Crystal; Space group; System; Functional; Remark; Result; lab value
GeSiO₄(010); P2₁/c; 8.7-Å-thick slab; rigid-ion Morse (force field); -; surface energy per unit area 1.89 J m⁻²; -
GeSi₂C₂Sn; P3m1; neutral tin self-interstitial, 24-atom supercell, referenced to the pure elements; DFT (PBE); doubtful: it includes the strain energy of another functional's geometry; defect formation energy 4.38 eV; -
Cr2Mo2FeCoB4; P2/m; -; SevenNet-l3i5 (machine-learned potential); -; "shear modulus (VRH average) 118.9 GPa; VRH-averaged elastic modulus E 312.2 GPa; highest Γ-point phonon frequency of the simulation cell 697.4 cm-1; Mo₄FeCoB₄–Cr₄FeCoB₄ mixing energy (P4/m endmembers as reference) 28.29 meV per atom; Poisson's ratio from the Hill-averaged bulk and shear moduli 0.313; longitudinal sound velocity vl (polycrystalline) 7.482 km/s"; -
Hf₃VO₈; C222; -; DFT-LDA; -; volume 12.7 Å³ per atom; -
WS₂; -; neutral missing tungsten atom in a sheet, 36-atom supercell at +1.2% equibiaxial in-plane strain, tungsten-rich environment; r2SCAN meta-GGA; doubtful: it includes the strain energy of another functional's geometry; defect formation energy 6.84 eV; -
ZnSiO₃; R32; cadmium at the zinc position, on 1 of 8 sublattice sites; DFT-LDA; doubtful: it includes the strain energy of another functional's geometry; substitution energy 1.68 eV; -
rocksalt BaS(110); -; 20.2-Å-thick slab; DFT (PBEsol); -; ionisation energy 3.86 eV; BaS (cubic, Fm-3m): ionisation energy 4.9 eV (298 K, photoelectric threshold)
smithsonite (ZnCO₃); -; neutral carbon self-interstitial, 40-atom supercell; r2SCAN meta-GGA; -; "theoretical largest spacing between adjacent energy levels near the Fermi level 2.381 eV; theoretical E_LUMO − E_HOMO 2.381 eV"; -
CdZnSe2; P3m1; P substituting for Se (next to 3 Cd and 1 Zn), 1 in 18; WC; doubtful; "total spin moment ms of the cell 0.484 μ_B; largest on-site spin moment 0.175 μ_B"; -
InAlSe₂Te; Cm; -; PET-OMat-S (machine-learned potential); doubtful: it includes the strain energy of another functional's geometry; formation energy per atom -0.48 eV/atom; -
ScAlN₂; R3m; neutral missing aluminum atom, 28-atom supercell, referenced to the pure elements; SevenNet-0 (machine-learned potential); -; defect formation energy 7.92 eV; -
GeSi₃O₈; Cmmm; neutral missing silicon atom (site 2 of 2), 24-atom supercell, referenced to the pure elements; rSCAN; doubtful: it includes the strain energy of another functional's geometry; defect formation energy 15.02 eV; -
YSc4N5; C2/m; (100) surface, 18.8 Å film; revPBE; -; ionisation energy 3.29 eV; -
MgHg₄S₅; R3m; -; PET-OMAD-S (machine-learned potential); -; bulk elastic modulus 58 GPa; -
NbSSe; P6₃mc; two-dimensional crystal, 1L nanosheet; DFT-LDA; -; density of electronic states g(E) within roughly 0.2 eV on either side of the Fermi level 0.912 states/eV per atom; -
Be2Cd4ZnHgSe8; Cm; -; PET-OMAD-S (machine-learned potential); -; formation energy per atom -0.53 eV/atom; -
bcc Nb; -; -; DFT (PBE); -; "density of electronic states g(E) within roughly 0.2 eV on either side of the Fermi level 1.472 states/eV per atom; ⟨vF⟩ 5.771 10⁵ m/s"; -
InGa5As6; Cm; (010) surface, 18.6 Å film; DFT-LDA; -; electron affinity (EA) 4.66 eV; -
1T-SnSe₂; -; two-dimensional crystal, 4L; PBE+D3(BJ); -; directionally averaged hole effective mass (harmonic mean) 1.115 m₀; -
Au5Ag; C2/m; (100) surface, 14.3 Å film; DFT (PBE); -; density of electronic states g(E) within roughly 0.2 eV on either side of the Fermi level 0.292 states/eV per atom; -
CoCu(11-20); R-3m; 3.7-Å-thick slab; PBE+rVV10L; -; net magnetic moment μ 0.89 μB per atom; -
beta-SrSi₂(110); I4₁/amd; 14.0-Å-thick slab; PBEsol+D3(BJ); -; density of electronic states g(E) within roughly 0.2 eV on either side of the Fermi level 0.343 states/eV per atom; -
Bi₂Sb₂SeTe₅; Pm; -; PBE+D3(BJ); doubtful: the gap is so narrow that the bands may be crossed or inverted; theoretical energy gap 0.09 eV; -
PtNiGe₂(010); Pmc2₁; 17.9-Å-thick slab; DFT (PBEsol); -; E_vac − EF 4.77 eV; -
HfCuGe(001); I4/mmm; 20.0-Å-thick slab; DFT (PBEsol); -; density of electronic states g(E) within roughly 0.2 eV on either side of the Fermi level 0.378 states/eV per atom; -
Ga₃PAs₂(100); Imm2; 5.9-Å-thick slab; DFT (PBE); -; ionisation energy 5.12 eV; -
GaBAl₁₀N₁₂; P1; -; PET-MAD-S 1.6+D3(BJ) (machine-learned potential); -; volume 10.0 Å³ per atom; -
Cu₂CdSnO₄; C2/m; -; MACE-MPA-0 (machine-learned potential); -; "shear modulus (VRH average) 30.09 GPa; VRH-averaged elastic modulus E 81.53 GPa"; -
FePtGeSi(100); P2₁; 4.7-Å-thick slab; DFT (PBE); doubtful; surface energy per unit area 0.94 J m⁻²; -
fcc Cu; -; -; DFT (PBE); -; density of electronic states g(E) within roughly 0.4 eV on either side of the Fermi level 0.318 states/eV per atom; -
GeSi₅N₈; I-4; boron at the silicon position (site 2 of 2), on 1 of 10 sublattice sites; DFT (PBE); -; "lattice constant a 6.479 Å; lattice constant c 6.539 Å; average nearest-neighbor distance at the 4-coordinate dopant site 1.612 Å; lattice volume change on a per-atom basis -2.547 %"; -
diamond-cubic Ge(001); -; 7.1-Å-thick slab passivated with hydrogen; DFT-LDA; -; electron affinity (EA) 3.48 eV; -